Computed values

Formula & Case & Functional & Remark & Result \\
\hline
2×1-reconstructed Ge(001), otherwise H-terminated & reaction GeCl3* + H* → GeCl2* + HCl(g) (elimination from an adsorbed fragment; the group's Cl leaves with the other site's H) at neighbouring atoms of two dimers in one row (Ge-GeCl3 and Ge-H), 2.56 nm² simulation cell & transition-state theory on RPBE//r2SCAN+rVV10 & not checked against measurements; its electronic state is in doubt; the products lie above the transition state & log10 of the rate constant in s⁻¹ at 300 °C -0.8; log10 of the rate constant in s⁻¹ at 400 °C 1.5; log10 of the rate constant in s⁻¹ at 500 °C 3.1 \\
β-Si$_{3}$N$_{4}$(0001) surface with 6.0 NH$_{2}$ groups and 6.0 NH groups per nm² & etch step (*N)2(*NH)SiF + HCl(g) + NH3(g) → (*N)2SiClF···*NH2 + NH3(g) (HCl adding across the Si-N back bond (to *NH), with NH3 as the proton's relay), lateral cell size: 1.50 nm² & transition-state theory on HSE06-D3(BJ)//r2SCAN+rVV10 with a ωB97M-V cluster correction & r2SCAN+rVV10 missed its lab check on barriers; a higher saddle may lie on the way; a proton is already shared or passed in the adsorbed state; the saddle covers only a later part of the step & log₁₀[k(25 °C)/s⁻¹] for reaction from the adsorbed complex -36.0; log₁₀[k(250 °C)/s⁻¹] for reaction from the adsorbed complex -15.1; log₁₀[k(600 °C)/s⁻¹] for reaction from the adsorbed complex -4.0 \\
α-cristobalite SiO$_{2}$ cut along the (101) plane and hydroxylated to 4.9 Q³ Si–OH groups per nm² & etch step (*NH)(*O)2SiF + HF(g) + H2O(g) → (*NH)(*O)SiF2 + *OH + H2O(g) (HF breaking the Si-O back bond, with H2O as the proton's relay; NH in place of one of the site's O neighbours), lateral cell size: 1.63 nm² & transition-state theory on HSE06-D3(BJ)//r2SCAN+rVV10 with a ωB97M-V cluster correction & r2SCAN+rVV10 missed its lab check on barriers; the products lie above the transition state; this method's largest rise lies between other states & log₁₀[k(25 °C)/s⁻¹] for reaction from the adsorbed complex -10.3; log₁₀[k(250 °C)/s⁻¹] for reaction from the adsorbed complex -1.0; log₁₀[k(600 °C)/s⁻¹] for reaction from the adsorbed complex 4.0 \\